Sm3Ru4Ge13 in Pm-3n
functional: the free ion's multiplets
theoretical free-ion effective moment per f ion at 300 K: 1.6 μB

Cs2 I1 Pr1 Te2 in P-3m1
functional: the free ion's multiplets
theoretical free-ion effective moment per f ion at 300 K: 3.6 μB

Ce1 Gd3 O6 in Ia-3
functional: the free ion's multiplets
theoretical free-ion effective moment per f ion at 300 K: 2.6 μB

Eu2Hf2O7 in Fd-3m
functional: the free ion's multiplets
theoretical free-ion effective moment per f ion at 300 K: 3.1 μB

Yb2CrO6 in C2/c
functional: the free ion's multiplets
theoretical free-ion effective moment per f ion at 300 K: 4.5 μB

Ge13 Nd3 Os4 in Pm-3n
functional: the free ion's multiplets
theoretical free-ion effective moment per f ion at 300 K: 3.7 μB

Cs1 Nd1 Te2 in R-3m
functional: the free ion's multiplets
theoretical free-ion effective moment per f ion at 300 K: 3.7 μB

Cs2 La1 Nd1 Se4 in P2/m
functional: the free ion's multiplets
theoretical free-ion effective moment per f ion at 300 K: 3.7 μB